[PBE] VCoCu (I4mm), (100) surface, 7.5 Å film: work function = 4.16 eV
[LDA] ZrTiC (R3m), (11-20) surface, 8.0 Å film: work function = 3.19 eV
[PBEsol] (100)-oriented CuCoCr surface (Imm2, #44), 6.2 Å film (remark: doubtful): work function = 4.52 eV
[PBEsol] (100)-oriented Co3PtPd2O6 surface (C2/m, #12), 9.8 Å film: work function = 4.90 eV